With r2SCAN meta-GGA, we obtain for Zr3Rh2IrSn3 (space group P-62c) a density of 9.90 g/cm³, a cohesive energy of 5.81 eV/atom and a states at Fermi level of 0.368 per eV per atom. Calculations on BaPtIn2 (space group Cmcm) with r2SCAN meta-GGA yield a density of 8.61 g/cm³, an energy above competing phases of -40 meV/atom, a cohesive energy of 3.91 eV/atom and a states at Fermi level of 0.41 per eV per atom. With r2SCAN meta-GGA, we obtain for InCr3S6 (space group R-3) a density of 3.94 g/cm³, an energy above competing phases of 18 meV/atom and a cohesive energy of 4.02 eV/atom. With r2SCAN+rVV10, we obtain for PdSnI6 (space group P-31c) a density of 5.79 g/cm³, an energy above competing phases of 123 meV/atom, a cohesive energy of 2.31 eV/atom and a states at Fermi level of 0.30 per eV per atom. Calculations on Cu2MoSe4 (space group P-42c) with r2SCAN+rVV10 yield a density of 5.40 g/cm³ and a cohesive energy of 3.97 eV/atom. Calculations on KAg4F4 (space group Cmmm) (spin polarisation off) with r2SCAN meta-GGA yield a density of 6.39 g/cm³, a cohesive energy of 3.21 eV/atom and a states at Fermi level of 0.076 per eV per atom. With r2SCAN meta-GGA, we obtain for Li4Mn2AgAs3 (space group Pmm2) a density of 4.57 g/cm³, an energy above competing phases of 29 meV/atom and a cohesive energy of 3.05 eV/atom. Calculations on LiHSe (space group R-3) with DFT (PBE) yield a density of 2.07 g/cm³, an energy above competing phases of 33 meV/atom and a cohesive energy of 2.78 eV/atom. With r2SCAN+rVV10, we obtain for Tl2CN2 (thallium carbodiimide) (space group C2/m) a density of 7.49 g/cm³, an energy above competing phases of 82 meV/atom and a cohesive energy of 4.33 eV/atom. Calculations on FeRuTe4 (space group P2_1/c) with r2SCAN meta-GGA yield a density of 8.60 g/cm³, an energy above competing phases of 51 meV/atom and a cohesive energy of 3.53 eV/atom. With r2SCAN meta-GGA, we obtain for PdVS2 (space group P6_3/mmc) a density of 5.78 g/cm³, an energy above competing phases of 77 meV/atom, a cohesive energy of 4.50 eV/atom and a states at Fermi level of 0.51 per eV per atom. With DFT (PBE), we obtain for YOs4B4 (space group P42/nmc) (no spin) a density of 13.73 g/cm³, a cohesive energy of 7.26 eV/atom and a states at Fermi level of 0.46 per eV per atom.